With r²SCAN+rVV10, we obtain for NH₄BAsO₄F [Cc, #9] a 11 component of the elastic stiffness tensor in Voigt notation of 71.8 GPa, a 12 component of the elastic stiffness tensor in Voigt notation of 41.1 GPa, a 13 component of the elastic stiffness tensor in Voigt notation of 21.7 GPa, a 22 component of the elastic stiffness tensor in Voigt notation of 107 GPa, a 23 component of the elastic stiffness tensor in Voigt notation of 19.7 GPa and a 33 component of the elastic stiffness tensor in Voigt notation of 53.5 GPa.
Calculations on Sn₅PSe₄ [I4/mmm, #139] with r²SCAN+rVV10 yield a product of resistivity and electron mean free path along the least favourable axis of 60.5 ×10⁻¹⁶ Ω m².
With r²SCAN+rVV10, we obtain for C11H10Cu2I2N2S [P-1] a ratio of bulk modulus to shear modulus of 2.61, a speed of longitudinal sound waves of 3.12 km s⁻¹, a vt of 1.57 km s⁻¹, a mean sound velocity vm of 1.76 km s⁻¹, a θD of 226 K and a minimum lattice thermal conductivity κ_min of 0.65 W/m·K.
With r2SCAN, we obtain for Hf2Pd3Au3 [R32] a 450 nm reflectance of 50 %, a 550 nm reflectance of 54 %, a 633 nm reflectance of 55 % and a 650 nm reflectance of 54 %.
Calculations on FeCoAl2 [P4/mmm] with r2SCAN (remark: metallic, and in good metals electrons carry most of the heat) yield a ratio of bulk modulus to shear modulus of 1.44, a speed of longitudinal sound waves of 7.10 km s⁻¹, a vt of 4.27 km s⁻¹, a mean sound velocity vm of 4.72 km s⁻¹, a θD of 615 K and a minimum lattice thermal conductivity κ_min of 1.7 W/m·K.
Calculations on MgZn2S3 [Cmc21] with r2SCAN yield a linear pressure coefficient of Eg of 69.0 meV/GPa, a computed hydrostatic deformation potential of the gap (dE_g/dlnV) of -4.93 eV, a computed hydrostatic deformation potential of the lowest direct gap (dE/d ln V) of -4.93 eV and an inverse volume compressibility of 71.4 GPa.
With r2SCAN, we obtain for Ca₃In₂ [P4₂/mnm, #136] an E_f of -0.50 eV/atom.
With r²SCAN+U, we obtain for FeGeF6 [P-1] a Ge–F nearest-neighbor distance of 1.79 Å and a Fe–F nearest-neighbor distance of 2.05 Å.